When Cd4TeO3 (P-43m) is calculated with LAK (remark: doubtful: it includes the strain energy of another functional's geometry), the energy of mixing from CdTe and CdO in the F-43m structure is 171.5 meV/atom.
We ran LAK on Cd2TeO (P-4m2) (remark: doubtful: it includes the strain energy of another functional's geometry) and found that its energy of mixing from CdTe and CdO in the F-43m structure is 203.5 meV/atom.